Computed values

Crystal; Symmetry; System; Functional; Remark; Result
Si2N2O; Cmc21; B on Si's site next to P on Si's site, in its lowest form at each charge; HSE06 hybrid DFT; "the pair may not be bound; not checked against measurements"; "transition level above valence band (0/-2) 5.25 eV; pressure coefficient of the transition level's height above the valence band (0/-2) 24 meV/GPa; pressure coefficient of the transition level's depth below the conduction band (0/-2) 34 meV/GPa"
InGaZnO4 (amorphous, quench rate = 3 K/ps); -; "In atom (bonded to 5 O; 2.97 Å from the defect) at an O vacancy with one H 3.7 Å away (charge -1; as H on metal; the missing O was bonded to 1 In, 1 Ga and 2 Zn; the metals nearest to the vacant site are Ga at 1.2 Å, Ga at 1.7 Å, Ga at 2.8 Å, Zn at 3.0 Å and In at 3.3 Å)"; LAK on r²SCAN geometries; "such values missed their lab check, which had only other elements; a learned potential made the glass; it may ionize in a larger cell; metals trap two of the electrons, and in HSE06 such forms are almost never as stable as charge +1"; quadrupole coupling C_Q of ¹¹⁵In -132 MHz